DFT results

At the LAK level, ordered TiPtSn0.25Si0.75 (P-43m, #215) (remark: doubtful: it includes the strain energy of another functional's geometry) shows a formation energy referenced to the F-43m phases of TiPtSn and TiPtSi of 28.15 meV per atom.